Computed values

- orthorhombic NbSn$_2$ intermetallic in Fddd, r2SCAN structure, axes a < b < c: r²SCAN + SOC + Boltzmann transport with a constant relaxation time (remark: the same calculation in r2SCAN missed its lab check on Hall coefficients for a constant mean free path; a component's sign depends on the scattering that is assumed) ordinary Hall coefficient R$_0$ at 295 K in a weak field parallel to a (negative for electron-like carriers) -7.00 ×10⁻¹⁰ m³/C, initial slope dρ_H/dB of the ordinary Hall resistivity for B ∥ b at 295 K (negative if electron-like) -4.53 ×10⁻¹⁰ m³/C, low-field ordinary R$_H$ (295 K, H ∥ c) -2.86 ×10⁻¹⁰ m³/C, low-field ordinary Hall constant at 295 K, averaged over field directions (positive if hole-like) -4.80 ×10⁻¹⁰ m³/C
- orthorhombic La$_2$Te$_5$ (lanthanum telluride) in Cmcm, r2SCAN structure, axes a < c < b: r²SCAN + SOC + Boltzmann transport with a constant relaxation time (remark: the same calculation in r2SCAN missed its lab check on Hall coefficients for a constant mean free path; without dispersion, so weakly bound layers or chains may lie too far apart; the mean Hall coefficient's sign depends on the scattering that is assumed; may not be converged; so anisotropic that a polycrystal's value can lie far from the mean; numerically unsure, as it hardly conducts in one direction) ordinary Hall coefficient R$_0$ at 295 K in a weak field parallel to a (negative for electron-like carriers) -40.4 ×10⁻¹⁰ m³/C, initial slope dρ_H/dB of the ordinary Hall resistivity for B ∥ b at 295 K (negative if electron-like) 0.642 ×10⁻¹⁰ m³/C, low-field ordinary R$_H$ (295 K, H ∥ c) -25.8 ×10⁻¹⁰ m³/C, low-field ordinary Hall constant at 295 K, averaged over field directions (positive if hole-like) -21.9 ×10⁻¹⁰ m³/C
- monoclinic CaSb$_2$ (calcium diantimonide) in P2$_1$/m, r2SCAN structure, axes b < a < c: r²SCAN + SOC + Boltzmann transport with a constant relaxation time (remark: the same calculation in r2SCAN missed its lab check on Hall coefficients for a constant mean free path; without dispersion, so weakly bound layers or chains may lie too far apart; a component's sign depends on the scattering that is assumed; so anisotropic that a polycrystal's value can lie far from the mean) low-field ordinary Hall constant at 295 K, averaged over field directions (positive if hole-like) 24.3 ×10⁻¹⁰ m³/C
- tetragonal Zr$_5$Ni$_4$Al intermetallic in P4/m, r2SCAN structure: PBEsol + Boltzmann transport with a constant relaxation time (remark: the same calculation in r2SCAN missed its lab check on Hall coefficients for a constant mean free path) ordinary Hall coefficient R$_0$ at 295 K in a weak field parallel to a (negative for electron-like carriers) 3.58 ×10⁻¹⁰ m³/C, low-field ordinary R$_H$ (295 K, H ∥ c) 4.64 ×10⁻¹⁰ m³/C, low-field ordinary Hall constant at 295 K, averaged over field directions (positive if hole-like) 3.93 ×10⁻¹⁰ m³/C
- cubic CaIn intermetallic in Pm$\bar{3}$m, r2SCAN structure: HSE06 + Boltzmann transport with a constant mean free path (remark: the same calculation in r2SCAN missed its lab check; the lattice has imaginary phonons at 295 K in one or more functionals; the mean Hall coefficient's sign depends on the scattering that is assumed) ordinary Hall coefficient for ω$_{cτ}$ ≪ 1 at 295 K (R$_H$ < 0 for electrons) 0.812 ×10⁻¹⁰ m³/C
- orthorhombic Hf$_3$Cu$_4$Si$_4$ (hafnium copper silicide) in Immm, r2SCAN structure, axes a < b < c: LAK + Boltzmann transport with a constant relaxation time (remark: the same calculation in r2SCAN missed its lab check on Hall coefficients for a constant mean free path) ordinary Hall coefficient R$_0$ at 295 K in a weak field parallel to a (negative for electron-like carriers) 0.189 ×10⁻¹⁰ m³/C, initial slope dρ_H/dB of the ordinary Hall resistivity for B ∥ b at 295 K (negative if electron-like) 3.52 ×10⁻¹⁰ m³/C, low-field ordinary R$_H$ (295 K, H ∥ c) 7.23 ×10⁻¹⁰ m³/C, low-field ordinary Hall constant at 295 K, averaged over field directions (positive if hole-like) 3.65 ×10⁻¹⁰ m³/C
- Nb2OsB2 in P4/mnc, r2SCAN structure: HSE06 + Boltzmann transport with a constant mean free path (remark: the same calculation in r2SCAN missed its lab check) ordinary Hall coefficient R$_0$ at 295 K in a weak field parallel to a (negative for electron-like carriers) 5.26 ×10⁻¹⁰ m³/C, low-field ordinary R$_H$ (295 K, H ∥ c) -5.57 ×10⁻¹⁰ m³/C, low-field ordinary Hall constant at 295 K, averaged over field directions (positive if hole-like) 1.65 ×10⁻¹⁰ m³/C
- hexagonal SrTl$_2$ intermetallic in P6$_3$/mmc, r2SCAN structure: HSE06 + Boltzmann transport with a constant relaxation time (remark: the same calculation in r2SCAN missed its lab check on Hall coefficients for a constant mean free path) ordinary Hall coefficient R$_0$ at 295 K in a weak field parallel to a (negative for electron-like carriers) -28.2 ×10⁻¹⁰ m³/C, low-field ordinary R$_H$ (295 K, H ∥ c) -26.2 ×10⁻¹⁰ m³/C, low-field ordinary Hall constant at 295 K, averaged over field directions (positive if hole-like) -27.6 ×10⁻¹⁰ m³/C